First-principles data

When Ag$_{2}$BaGeS$_{4}$ [I$\bar{4}$2m] is calculated with HSE06 + SOC, the intrinsic Seebeck coefficient at 900 K is -420 μV/K. When GeNiPt$_{2}$ [Fmmm] is calculated with r2SCAN + SOC (remark: The undoped crystal's own electrons and holes change the coefficient by 10 μV/K or more up to 10²¹ per cm³ at 300 K, up to 10²¹ at 600 K and up to 10²¹ at 900 K, and the second set's often at heavier doping and lower temperature too. Those values, of which some even have their sign reversed, hang on the overlap, and on giving electrons and holes the same relaxation time. HSE06 gives these bands no gap), the σ$_{cc}$/τ at zero doping and T = 300 K is 46 ×10¹⁸ per Ω m s, the σ$_{cc}$/τ at zero doping and T = 600 K is 51 ×10¹⁸ per Ω m s and the σ$_{cc}$/τ at zero doping and T = 900 K is 59 ×10¹⁸ per Ω m s. We ran r²SCAN on CuMnVS4 [Imma] and found that its Cu-projected mean phonon frequency is 145 1/cm, its Mn-projected mean phonon frequency is 207 1/cm, its V-projected mean phonon frequency is 188 1/cm and its S-projected mean phonon frequency is 259 1/cm. When AgAlTeSe [I212121] is calculated with r2SCAN + SOC, the Seebeck coefficient S$_{a}$ of the undoped material at 900 K is -619 μV/K, the undoped b-axis Seebeck coefficient at 900 K is -656 μV/K and the undoped c-axis Seebeck coefficient at 900 K is -701 μV/K. When melilite-type Ba$_{2}$Ge$_{2}$O$_{7}$Zn (at T = 300 K) is calculated with r²SCAN, the lattice thermal conductivity κ$_{L}$ in the a direction is 2.5 W/mK, the lattice thermal conductivity along the b axis is 2.5 W/mK and the lattice thermal conductivity along the c axis is 1.9 W/mK. We ran r²SCAN on BLaPt$_{2}$ [P6$_{2}$22] and found that its plasma frequency is 2.7 eV, its v$_{F}$,rms is 0.44 ×10⁶ m/s, its Allen–Dynes logarithmically averaged phonon energy is 11 meV, its α²F(ω)/ω-weighted RMS phonon energy is 24 meV, its λ⟨(ħω)²⟩ is 180 meV² and its phonon energy at 50% of the integrated e-ph coupling strength λ is 9.9 meV. We ran r2SCAN and r2SCAN+rVV10 on Rb2PdTe2 [Immm] and found that its optical permittivity ε$_{opt}$ is 6.65, its ionic dielectric constant ε$_{ion}$ is 2.72, its refractive index is 2.58, its birefringence δ is 1.253, its normal-incidence reflectivity from ε$_{∞}$ is 0.194 and its optical polarizability is 26.9 Å³ per formula unit. When BaGa$_{2}$O$_{3}$S [Imm2] is calculated with HSE06, the optical permittivity ε$_{opt}$ is 3.61, the refractive index is 1.90, the birefringence δ is 0.035, the normal-incidence reflectivity from ε$_{∞}$ is 0.096 and the optical polarizability is 13.6 Å³ per formula unit. When hole-type charge carriers in Ba$_{4}$O$_{10}$PtTi$_{2}$ [Cmce] is calculated with HSE06 + SOC (remark: The holes are so heavy that they may hop rather than move in bands, which the calculation assumes), the S at carrier concentration 1e+18 cm⁻³ and T = 300 K is 713 μV/K, the S at carrier concentration 1e+19 cm⁻³ and T = 300 K is 514 μV/K, the S at carrier concentration 1e+20 cm⁻³ and T = 300 K is 317 μV/K and the S at carrier concentration 1e+21 cm⁻³ and T = 300 K is 125 μV/K. When BaB2Se4 [Cc] is calculated with r2SCAN+rVV10, the formation energy per atom is -0.87 eV per atom. When Mg2Se3O8 [C2/c] (at 300 K) is calculated with r²SCAN, the cubic force at classical thermal amplitudes (% of harmonic) is 14, the four-phonon percentage of the total scattering rate of heat-carrying phonons is 19 and the percentage contribution of tunneling to thermal conductivity is 29. When CdGaNO [Pca2$_{1}$] is calculated with r²SCAN, the phonon-induced slope of E$_{g}$(T) at room temperature without thermal expansion is -0.31 meV/K, the electron-phonon zero-point renormalization of the band gap (fixed lattice) is -157 meV and the electron-phonon renormalization of the band gap at room temperature (fixed lattice) is -212 meV. When BLaS$_{3}$ [P2$_{1}$/m] is calculated with r²SCAN, the specific heat c$_{v}$ at 298 K is 0.416 J/(g K). We ran r²SCAN on O$_{6}$P$_{2}$Rb$_{2}$Sr [C2/m] and found that its Rb-projected mean phonon frequency is 82 1/cm, its Sr-projected mean phonon frequency is 148 1/cm, its P-projected mean phonon frequency is 600 1/cm and its O-projected mean phonon frequency is 447 1/cm. We ran r2SCAN+U on CaCrLaMoO$_{6}$ [Pc] and found that its Cr–O nearest-neighbor distance is 1.96 angstrom, its Mo–O nearest-neighbor distance is 2.00 angstrom, its Ca–O nearest-neighbor distance is 2.37 angstrom and its La–O nearest-neighbor distance is 2.39 angstrom. When Au$_{5}$Ba [P6/mmm] is calculated with r²SCAN, the plasma frequency along the a axis is 4.5 eV and the ω$_{p}$ (E ∥ c) is 7.4 eV. We ran r2SCAN+rVV10 on Al$_{2}$BaSe$_{2}$Te$_{2}$ [Cccm] (at T = 600 K) and found that its lattice thermal conductivity κ$_{L}$ in the a direction is 1.2 W/mK, its lattice thermal conductivity along the b axis is 0.57 W/mK and its lattice thermal conductivity along the c axis is 0.55 W/mK. We ran PBEsol + SOC on Ba$_{2}$O$_{4}$Ta [I4/mmm] and found that its v$_{F}$,rms is 0.48 ×10⁶ m/s, its Allen–Dynes logarithmically averaged phonon energy is 23 meV, its α²F(ω)/ω-weighted RMS phonon energy is 35 meV, its λ⟨(ħω)²⟩ is 450 meV², its phonon energy at 50% of the integrated e-ph coupling strength λ is 26 meV and its energy of the highest-frequency phonon mode is 86 meV. When Mg2Sn2AsP3 [C2] is calculated with r2SCAN+rVV10, the Sn–P nearest-neighbor distance is 2.52 angstrom, the Mg–P nearest-neighbor distance is 2.53 angstrom and the Sn–As nearest-neighbor distance is 2.59 angstrom. When electron transport in O$_{7}$Sr$_{2}$Ta$_{2}$ [Cmc2$_{1}$] is calculated with r2SCAN + SOC, the S at carrier concentration 1e+18 cm⁻³ and T = 900 K is -653 μV/K, the S at carrier concentration 1e+19 cm⁻³ and T = 900 K is -455 μV/K, the S at carrier concentration 1e+20 cm⁻³ and T = 900 K is -263 μV/K and the S at carrier concentration 1e+21 cm⁻³ and T = 900 K is -117 μV/K. When Ba$_{3}$NaO$_{6}$Ta [R$\bar{3}$c] is calculated with r²SCAN, the mean Na on-site force constant is 63 N/m, the mean Ba on-site force constant is 109 N/m, the mean Ta on-site force constant is 450 N/m and the mean O on-site force constant is 142 N/m. We ran r2SCAN+rVV10 on Cl$_{4}$CuRb$_{2}$ [Cmce] and found that its root-mean-square displacement of chlorine atoms along a at 298 K is 0.146 angstrom, its √⟨u_b²⟩ of Cl at 298 K is 0.155 angstrom and its u$_{rms}$,∥c(Cl, 298 K) is 0.155 angstrom. We ran r2SCAN + SOC on Ag$_{2}$S$_{4}$SbY [P2/m] (remark: The undoped crystal's own electrons and holes change the coefficient by 10 μV/K or more up to 10¹⁸ per cm³ at 600 K and up to 10¹⁹ at 900 K, and the second set's often at heavier doping and lower temperature too. Those values hang on the gap, and on giving electrons and holes the same relaxation time. r2SCAN usually makes a gap too narrow. HSE06 gives these bands a gap of 0.79 eV) and found that its lowest principal conductivity over scattering time at room temperature without doping is 7.1e-05 ×10¹⁸ per Ω m s, its lowest principal conductivity over scattering time at 600 K without doping is 0.026 ×10¹⁸ per Ω m s and its lowest principal conductivity over scattering time at 900 K without doping is 0.30 ×10¹⁸ per Ω m s. When rutile MoO$_{2}$ is calculated with r2SCAN+U, the pressure coefficient of the highest-frequency mode is 5.7 cm-1/GPa, the Grueneisen coefficient of the highest-lying vibrational mode is 2.43, the minimum mode Grüneisen parameter γ$_{min}$ (ω ≥ 50 cm-1) is -4.6 and the B is 242 GPa.